First-principles data

gas-phase ion-pair formation e⁻ + ZrF(NMe2) → ZrF⁻ + NMe2⁺ (rearranged) + e⁻ by ωB97M-V//ωB97X-D3(BJ) (remark: not checked against measurements; a ground state's spin is unsure) → thermochemical threshold at 0 K 8.64 eV
gas-phase dissociative electron attachment e⁻ + TeMe(NEt2) → Te(NEt2) + CH3⁻ by r2SCAN-D4//ωB97X-D3(BJ) (remark: not checked against measurements) → thermochemical threshold at 0 K 1.92 eV
the gas-phase dissociative electron attachment e⁻ + Y(NMe2)3 → Y(NMe2)2 + NMe2⁻ by r2SCAN-D4//ωB97X-D3(BJ) (remark: not checked against measurements) → thermochemical threshold at 0 K 2.87 eV
gas-phase dipolar dissociation e⁻ + Co(CO)2(NO)(NH3) → Co(CO)2(NO)⁻ + NH3⁺ + e⁻ by CCSD(T)//ωB97X-D3(BJ) (remark: not checked against measurements; some of this molecule's thresholds have a large triples correction) → thermochemical threshold at 0 K 9.44 eV
gas-phase dissociative electron attachment e⁻ + HfCp(OH)2 → HfCp(OH) + OH⁻ by CCSD(T)//ωB97X-D3(BJ) (remark: not checked against measurements) → thermochemical threshold at 0 K 3.74 eV
the gas-phase dissociative ionization e⁻ + Hf(NMe2)3(SMe) → Hf(NMe2)3⁺ + SMe + 2 e⁻ by ωB97M-V//ωB97X-D3(BJ) (remark: not checked against measurements) → thermochemical threshold at 0 K 9.37 eV
the gas-phase ion-pair formation e⁻ + MnCp(CO)(NH3) → MnCp(NH3)⁻ (as loosely held pieces) + CO⁺ + e⁻ by ωB97M-V//ωB97X-D3(BJ) (remark: not checked against measurements; a ground state's spin is unsure) → thermochemical threshold at 0 K 14.46 eV
gas-phase ion-pair formation e⁻ + TeMe(NiPr2) → TeMe⁻ + NiPr2⁺ (rearranged) + e⁻ by PBE0-D3(BJ)//ωB97X-D3(BJ) (remark: not checked against measurements) → thermochemical threshold at 0 K 4.67 eV